Within r²SCAN+rVV10, a surface Al atom (bonded to 7 Al, and to F of the adsorbate; 0.3 Å above the adsorbate-free surface's top heavy atom) beside reacted WF6 (split into F5W (on Al) and F (on Al)) on bare Al(111) surface (adsorbate coverage of 0.91 per nm²) (remark: other products may be lower) is found to have a shortest bond length Al-Al of 2.83 Å, a longest bond length Al-Al of 3.01 Å and a bond length Al-F (to the adsorbate) of 1.68 Å.